Simulation summary

Calculations on K2Sn2O3 [I213] with r2SCAN meta-GGA yield a density ρ of 4.13 g/cm^3, an energy above the lowest-energy combination of other phases of -54 meV per atom and an E$_{coh}$ of 3.98 eV atom⁻¹. In the lab, K2Sn2O3 (rhombohedral, R-3m) shows a density of 3.98 g/cm³. Calculations on AlLiS$_{2}$ [#115] with r²SCAN+rVV10 yield a density ρ of 2.11 g/cm^3, an energy above the lowest-energy combination of other phases of 23 meV per atom and an E$_{coh}$ of 4.33 eV atom⁻¹.